First-principles data

PBEsol run on BeHg₂Zn (P2₁), -0.5% uniaxial deformation along [001] finished: longest Be–neighbour distance in the first coordination sphere = 2.561 angstrom, mean transverse strain ε_trans = 0.127 %
r²SCAN+D3(BJ) run on α-beryllium chloride (Ibam), +4.5% uniaxial deformation along [001] finished: longest Be–neighbour distance in the first coordination sphere = 2.044 angstrom, mean transverse strain ε_trans = -0.657 %
r²SCAN+D3(BJ) run on Be4I5Br3 (P1), at 1 GPa finished: longest Be–neighbour distance in the first coordination sphere = 2.410 angstrom, volume strain ε_V = -8.110 %
PBE run on Be₁₀ZnCdO₁₂ (P1), +1% (010) biaxial strain finished: longest Be–neighbour distance in the first coordination sphere = 1.866 angstrom, perpendicular strain ε_⊥ along the (010) normal = -0.735 %